| compound | space group | case | functional | remark | result |
|---|---|---|---|---|---|
| 4H-SiC | P63mc | As on Si's site next to C on Si's site, 4H polytype, charge +1, C1 symmetry, local vibrational mode: the 4th highest of 6 found about its light atoms, mostly of atoms other than the defect's C, in a phonon gap | r²SCAN | its lab check passed, but had no case like this; the defect has a further local mode, which wasn't calculated | harmonic vibrational frequency shift on substituting ¹³C for the defect's ¹²C -2.8 cm-1 |
| Co monomer on Cu(100) with a quarter of the first-layer atoms replaced by Si | - | - | r²SCAN+rVV10 | this method missed its lab check on metal adatoms; the adatom is metastable, as it's lower once it enters or rearranges the surface; the added element's arrangement is assumed | adatom binding energy relative to the free atom (negative = bound) -3.476 eV |
| interstitial F segregated to the (101)[010] STGB of the θ phase CuAl₂ | - | one segregated atom for every 0.92 nm² of boundary | RPBE | not checked against measurements; a lower structure of the clean boundary exists | lowest segregation energy relative to an interstitial site in bulk CuAl₂ (negative = favored) -0.51 eV |
| methylated a-SiO₂ (SiOCH model, 2.8 Si-CH₃/nm², 1.4 OH/nm²) after the reaction O-H* + MoCl₅ → O-MoCl₄* + HCl | - | H2 adsorbed, A = 1.45 nm², P = 10 Pa | transition-state theory on r²SCAN+rVV10 | not checked against measurements; one patch of a glass that a learned potential made; the reference surface relaxed to a lower form; the slab may have a lower form | base-10 logarithm of the equilibrium fractional coverage of the intact adsorbate at 250 °C, without reactions -7.1 |
| wurtzite AlN with 50% Sc on the cation sublattice, the Sc atoms occupying only every other basal plane | - | free of stress, Al₂₄Sc₂₄N₄₈ per cell, easiest unconstrained route found for 180° polarization switching in 48 formula units | r²SCAN+rVV10 | - | VTS per cation 23.32 Å3; saddle-point c/a ratio 1.239; calculated band gap (at the transition state) 2.2 eV |
| Ir | Fm-3m | free-standing 3 nm thick (110) film, 22 atomic layers, 300 K, current along [001] | r²SCAN | not checked against measurements | G_ball/W (ΔEF = -0.2 eV) 46.1 G₀/nm; G_ball/W (ΔEF = -0.1 eV) 48.5 G₀/nm; G_ball/W (ΔEF = +0.1 eV) 50.9 G₀/nm; G_ball/W (ΔEF = +0.2 eV) 52.6 G₀/nm |
| LiSr₂Ge₃ (lithium strontium germanide) | Fddd, orthorhombic | r2SCAN-relaxed structure, a < b < c | r²SCAN + Boltzmann transport with a constant mean free path | not checked against measurements; its Fermi surface is small, so slight doping could change this greatly | orbital magnetoresistance with the field perpendicular to the current (three-axis average, field × mean free path = 100 T nm) 3.5 %; orbital magnetoresistance with the field perpendicular to the current (three-axis average, field × mean free path = 1000 T nm) 130 %; longitudinal orbital magnetoresistance Δρ/ρ at Bℓ = 100 T nm, averaged over three axes 1.4 %; longitudinal orbital magnetoresistance Δρ/ρ at Bℓ = 1000 T nm, averaged over three axes 15 % |
| a-In–Ga–Zn–O with cation ratio In:Ga:Zn = 2:1:3 | - | O atom (bonded to 2 Ga and 1 Zn; 3.90 Å from the defect) at an O vacancy (charge +2; the missing O was bonded to 1 In, 1 Ga and 2 Zn; nearest metals Zn at 2.1 Å, Zn at 2.2 Å, In at 2.4 Å, Ga at 2.5 Å and In at 3.0 Å) | HSE06 on r²SCAN geometries | such values missed their lab check; a learned potential made the glass | ¹⁷O quadrupole coupling constant (C_Q) 4.50 MHz |
| diamond cubic silicon | - | arsenic hopping between interstitial positions, path: the lowest for long-range travel, charge -1 | DD-r²SCAN | the same calculation in r2SCAN missed its lab check | migration volume ΔVm = ∂Em/∂P 1.3 Å3; lowest slope of migration energy vs. tensile biaxial strain in the (001) plane among hop orientations -116 meV/%; maximum ∂Em/∂ε_biax over orientations, (001) plane, tensile strain positive 201 meV/%; minimum strain derivative of the migration barrier over orientations, uniaxial stress along [110] (tensile strain positive) -58 meV/%; maximum strain derivative of the migration barrier over orientations, uniaxial stress along [110] (tensile strain positive) 112 meV/% |
| HZO | Pc, monoclinic | hydrogen interstitial adjacent to a missing oxygen atom, polar orthorhombic phase, Hf and Zr in alternate (001) planes, charge -2, spin 1/2, on the O site with 1 Hf and 2 Zr at a mean 2.11 Å, about C1 symmetry, nucleus: Hf with 7 O at 2.05 to 2.24 Å, 3.55 Å from the atom with the most spin | DD-PBE0 on HSE06 geometries | - | net unpaired spin inside the atomic Voronoi polyhedron 0.003 electrons |
| gas-phase dissociative electron attachment e⁻ + RuMeCl → RuMe⁻ + Cl | - | - | r²SCAN-D4//ωB97X-D3(BJ) | not checked against measurements; a ground state's spin is unsure | thermodynamic threshold energy at 0 K 3.05 eV |
| nickel monoaluminide | Pm-3m, cubic | cleavage fracture on (211) planes | r²SCAN | this method missed its lab check; leaves out plastic flow and lattice trapping | minimum Griffith mode-I fracture toughness over crack-front directions 0.97 MPa m^0.5; Griffith fracture toughness K_Ic (max. over crack front orientations) 1.03 MPa m^0.5 |